DFT results

luzonite Ga₃AlAs₄ (P-43m), Ag substituting for Al (Ag_Al), an ordered alloy
functional: r²SCAN
remark: this charge state isn't settled
nearest-neighbour Ag–As distance, charge state 0: 2.51 Å
distance of the Ag atom from the lattice site, charge 0: 0.08 Å